Simulation summary

When a germanium dangling bond with two Si back-bonds and one Ge back-bond near the SiO2/Si0.5Ge0.5(001) interface, Si0.5Ge0.5 relaxed (1.4 Å into the Si0.5Ge0.5 from interface 1, total charge 0, reaction: Ge• + HF → Ge-F + H) is calculated with r2SCAN + transition-state theory with a kT/h prefactor (remark: one path at one site in one model; the released atom ends up bonded, not free; not checked against measurements), the log10 of the zero-point-corrected forward rate per second (at 125 °C) is -6.2, the log10 of the zero-point-corrected forward rate per second (at 400 °C) is 1.8, the log10 of the zero-point-corrected reverse rate per second (at 125 °C) is -0.9 and the log10 of the zero-point-corrected reverse rate per second (at 400 °C) is 5.0.